Cs2Na2HgSb2 (space group R-3m), on the lattice of Cs2Na2HgAs2 by r2SCAN+D3(BJ) → calculated minimum direct energy gap 1.242 eV
Cd4HgSTe4 (space group R3m) by ωB97X (remark: doubtful: the k-mesh, or the interpolation on it, may be too coarse) → calculated minimum direct energy gap 6.495 eV
BN (space group F-43m) by ωB97X → calculated bandgap energy 11.20 eV; vs measured: band gap = 6.0 eV (cubic, uncertainty 0.5 eV, X-ray emission spectra)
PdF4 (space group Fdd2), ε_biax = +2.4% in the (001) plane, all other strains zero by HSE06 hybrid DFT → calculated bandgap energy 2.93 eV